* Si host + 1 Pt + 3 H (q = +1, config. 861614): DFT-r2SCAN energy relative to the starting structure -0.93 eV